Simulation summary

| Formula | Symmetry | Theory | Formation energy [eV per atom] |
|---|---|---|---|
| Bi2S2Se | Immm | HSE | -0.30 |